With PBEsol (partly with r2SCAN force constants) + T-matrix and Boltzmann transport, we obtain for an interstitial N atom in zinc-blende SiC (charge 0, 1 unpaired e⁻, defect conc. 1E20/cm³) (remark: the same calculation in r2SCAN missed its lab check; leaves out scattering by the defect's spin or reorientation; may not be converged in the phonon mesh; from a small supercell, whose images affect the defect strongly; rough, as its distortion may be an artifact of one k-point) a reduction of the lattice thermal conductivity at 300 K of 59 % and an added thermal resistivity at 300 K of 3.0 m K/kW.